Calculated properties

AFQMC on cohesion (with the RPA's size correction) gives BaSr2(PO4)2 in R-3m a cohesive energy by AFQMC of 5.80 eV per atom and a share of the cohesive energy that comes from correlation of 34 %.

r²SCAN gives SrCoRuO₅ in P2₁/c, #14 a largest atomic moment of 1.64 μB, a magnetisation of 0.00 T and a lead of parallel spins over the best other order of -15 meV per magnetic atom.

r²SCAN predicts that PbLu2S4 in Pnma has a density of 6.91 g/cm³, an energy above competing phases of -10 meV/atom and a cohesive energy of 5.19 eV/atom. When PbLu2S4 (phase not stated) is measured, the density is 6.964 g/cm³ (orthorhombic, X-ray density).

r²SCAN predicts that the (111) surface of Ti2TaGe2 in P4/mbm has a work function of 4.32 eV.

PBEsol+DMFT at 600 K with a fixed double counting, paramagnetic predicts that TbTi4N6 in Cmcm (remark: 4f levels left out; 4f moments left out) has a paramagnet's gap by DMFT of 0.0 eV, a mass enhancement by DMFT of 1.12, an electronic heat capacity coefficient γ by DMFT, per formula unit of 4.7 mJ/(mol K²), a largest instantaneous local moment along one axis by DMFT of 1.37 μB and a paramagnet's largest lasting local moment along one axis by DMFT of 0.08 μB.

r²SCAN gives the (103) face of Mn₃Fe₄ in I4/mmm, #139 a surface energy of 2.14 J/m².

r2SCAN+U predicts that SnVO(PO₄) in P1̄, #2 has a bulk modulus of 81 GPa.

r²SCAN predicts that Na₅Hf₂F₁₃ in C2/m, #12 has a density of 4.55 g/cm³, an energy above competing phases of -14 meV/atom and a cohesive energy of 5.08 eV/atom.

r2SCAN+U gives Li₂FeW₂O₈ in P1̄, #2 a formation energy of -2.23 eV per atom.

HSE predicts that Mg2RuO4 in P4122 has a net magnetic moment of 0.00 μB per atom.

HSE predicts that Cu2ZnSiSe3S in P1 has a calculated least direct gap of 2.15 eV.

r²SCAN gives A15 Mo3Sn in Pm-3n a bulk modulus of 231 GPa.